| Compound | Space group | Case | Functional | Remark | ΔE<sub>f</sub> [eV] |
|---|---|---|---|---|---|
| Ba2Sr2Cu | P4/mmm | neutral Sr interstitial, 30-atom cell, from the pure elements | r²SCAN+SOC | doubtful: the cell, or its vacuum, may be too small for this result | 0.83 |
| YPd<sub>4</sub>Sb<sub>2</sub> | P4<sub>2</sub>/mnm | neutral Y-on-Sb antisite, 28-atom supercell, elemental reference states | PBEsol | - | 0.60 |
| Al<sub>3</sub>P<sub>2</sub>Sb | Imm2 | neutral Sb-on-P antisite, 54-atom supercell, elemental reference states | AM05 | doubtful: it includes the strain energy of another functional's geometry | 1.17 |
| Si7C3Ge4 | Cm | neutral Si vacancy (site 7 of 7), 42-atom cell, from the pure elements | TM | doubtful: it includes the strain energy of another functional's geometry | 1.61 |
| MgTi<sub>3</sub>C | Pm-3m | neutral Mg-on-Ti antisite, 40-atom supercell, elemental reference states | BLYP | doubtful: it includes the strain energy of another functional's geometry | 1.16 |
| Ag<sub>6</sub>Al | R-3 | neutral Ag-on-Al antisite, 28-atom simulation cell, Al-rich chemical potentials | r2SCAN | - | 0.22 |
| Li<sub>2</sub>BaMnV<sub>2</sub>O<sub>8</sub> | P-3 | neutral Li monovacancy, 42-atom supercell, elemental reference states | HSE06 | doubtful: it includes the strain energy of another functional's geometry | 4.14 |
| Ru7CoAl8 | Cmmm | neutral Co-on-Ru antisite (site 1 of 4), 32-atom cell, from the pure elements | mBEEF | doubtful: it includes the strain energy of another functional's geometry | 0.20 |
| KCd2F5 | Immm | neutral F vacancy (3-fold site), 32-atom cell, from the pure elements | SevenNet-0+D3(BJ) (machine-learned potential) | - | 3.23 |
| Cd<sub>3</sub>ZnS<sub>2</sub>Te<sub>2</sub> | Pmm2 | neutral Te-on-Cd antisite (next to 4 S), 32-atom supercell, elemental reference states | PBEsol | - | 3.13 |
| Ca5MgS6 | C2/m | neutral O interstitial, 36-atom cell, from the pure elements | PBEsol | - | -0.93 |
| PdCu3 | P63/mmc | neutral Cu vacancy, 24-atom cell, Pd-rich | r²SCAN+rVV10 | - | 1.19 |
| SrAgIn<sub>2</sub> | Cmcm | neutral In monovacancy, 32-atom supercell, elemental reference states | PBEsol | - | 1.25 |
| La<sub>2</sub>Ni<sub>4</sub>AgP<sub>3</sub> | P-4m2 | neutral La monovacancy, 30-atom supercell, elemental reference states | WC | doubtful: it includes the strain energy of another functional's geometry | 4.73 |
| In<sub>4</sub>GaAs<sub>5</sub> | I-4m2 | neutral Ga-on-In antisite (site 1 of 2), 30-atom supercell, elemental reference states | r²SCAN+D3(BJ) | - | -0.07 |
| In<sub>7</sub>AlP<sub>4</sub>As<sub>4</sub> | Pm | neutral Al-on-P antisite (site 3 of 4), 32-atom supercell, elemental reference states | r2SCAN | doubtful | 2.46 |
| Ba<sub>3</sub>MgLa<sub>3</sub>Se<sub>8</sub> | R-3m | neutral Ba monovacancy, 30-atom supercell, elemental reference states | r2SCAN | - | 2.61 |
| Mn<sub>2</sub>Pt<sub>9</sub>Sn | P4/mmm | neutral Pt monovacancy (site 4 of 4), 24-atom supercell, elemental reference states | r²SCAN-L | doubtful: it includes the strain energy of another functional's geometry | 0.72 |
| Ag<sub>2</sub>CuAl<sub>2</sub> | Imm2 | neutral Cu-on-Ag antisite (next to 6 Ag, 2 Al and 4 Cu), 35-atom supercell, elemental reference states | HSE06 | doubtful: it includes the strain energy of another functional's geometry | 0.05 |
| U4Re7Si6 | Im-3m | neutral Si interstitial, 34-atom cell, from the pure elements | MACE-MPA-0 (machine-learned potential) | - | 3.39 |
| Ag<sub>9</sub>In<sub>2</sub>Ga | P4/mmm | neutral In self-interstitial, 24-atom supercell, elemental reference states | LDA | doubtful: it includes the strain energy of another functional's geometry | 2.34 |
| Hf<sub>4</sub>TiS<sub>4</sub>Se<sub>6</sub> | P3m1 | neutral Hf monovacancy (site 3 of 4), 45-atom supercell, elemental reference states | rVV10 | - | 7.09 |
| La<sub>2</sub>Se<sub>3</sub> (lanthanum sesquiselenide) | P2<sub>1</sub>/m | neutral Se monovacancy (4-fold site), 30-atom simulation cell, Se-rich chemical potentials | PBEsol | - | 2.61 |
| Sr<sub>3</sub>ScTa<sub>2</sub>O<sub>9</sub> | P-3m1 | neutral Sr monovacancy (site 2 of 2), 30-atom supercell, elemental reference states | r2SCAN | - | 1.81 |
| ZrCo3Si2 | P6/mmm | neutral C interstitial, 36-atom cell, from the pure elements | MACE-MPA-0 (machine-learned potential) | - | 1.40 |
| PbGaBO<sub>4</sub> | Pnma | neutral Ga monovacancy, 28-atom supercell, elemental reference states | HSE06 | doubtful: it includes the strain energy of another functional's geometry | 10.85 |
| Al4GaInAs6 | P3m1 | neutral antisite aluminum on the arsenic sublattice (site 2 of 6), 48 atoms per supercell, pure elements as reference | MACE-MPA-0 (machine-learned potential) | - | 2.47 |
| ScCu<sub>6</sub>O<sub>8</sub> | Fm-3m | neutral O monovacancy, 30-atom supercell, elemental reference states | MACE-MPA-0 (machine-learned potential) | - | 2.14 |
| ZrTi<sub>6</sub>VN<sub>4</sub> | Amm2 | neutral N monovacancy (next to 5 Ti and 1 V), 24-atom supercell, elemental reference states | r2SCAN | - | 4.56 |
| Rh4Ni | I4/m | neutral Rh vacancy, 30-atom cell, Rh-rich | HSE06 | doubtful: it includes the strain energy of another functional's geometry | 1.87 |
| Ga<sub>3</sub>AlP<sub>2</sub>As<sub>2</sub> | Cmm2 | neutral P-on-Ga antisite (site 2 of 2), 32-atom supercell, elemental reference states | LDA | doubtful: it includes the strain energy of another functional's geometry | 2.46 |
| Mg<sub>2</sub>ZrO<sub>4</sub> | Fd-3m | neutral Mg-on-Zr antisite, 28-atom supercell, elemental reference states | LDA | doubtful: it includes the strain energy of another functional's geometry | 7.75 |